r²SCAN predicts that Mo6Os7Ir2N3 [Pmm2] has a shear modulus of 220 GPa and a Young's modulus of 551 GPa.
r2SCAN+rVV10 predicts that Ga6Al7Sb13 [R3] has a shear modulus of 33 GPa and a Young's modulus of 84 GPa.